{"formula": "anatase TiO2", "sg": "I41/amd", "case": "Cu on Ti's site, charge -2, spin 1/2, about C2v symmetry, nucleus: Ti with 6 O at 1.86 to 2.01 Å, 3.71 Å from the atom with the most spin, mean of 2 alike", "xc": "DD-PBE0 on HSE06 geometries", "remark": "not checked against measurements", "⁴⁷Ti QCC [MHz]": -13.7}